DFT results

amorphous Si oxynitride with 67% N by r²SCAN+rVV10 (remark: a learned potential made the glass) -> harmonic phonon specific heat at 100 K 0.180 kJ/(kg K), harmonic phonon specific heat at 150 K 0.331 kJ/(kg K), harmonic phonon specific heat at 200 K 0.470 kJ/(kg K), harmonic phonon specific heat at 250 K 0.592 kJ/(kg K), harmonic phonon specific heat at 300 K 0.695 kJ/(kg K), harmonic phonon specific heat at 400 K 0.853 kJ/(kg K)